compound & space group & theory & result \\
\hline
Ti3Ag4 & I4/mmm & DFT-r2SCAN & magnetic moment 0.00 μB/atom \\
KAuS2 & P4/mbm & DFT-HSE06 & calculated band gap 1.98 eV \\